DFT results

compound & symmetry & system & theory & result \\
\hline
RuTi$_2$Si$_2$ & P4/mbm & - & HSE06 hybrid DFT & DOS within ~0.2 eV of E$_F$ 0.375 states/eV per atom \\
CuUSb$_2$ (101) surface & P4/nmm & 7.8 Å thick layer & PBEsol+SOC & DOS within ~0.2 eV of E$_F$ 1.777 states/eV per atom; maximum local spin moment 1.862 μB; max. abs. orbital moment on a single atom 2.876 μB \\
V4Al3 & I4/mmm & - & HISS & DOS within ~0.2 eV of E$_F$ 0.286 states/eV per atom \\
Ta6W5Ru & Immm & (001) surface, 6.8 Å film & r2SCAN meta-GGA & DOS within ~0.2 eV of E$_F$ 0.997 states/eV per atom \\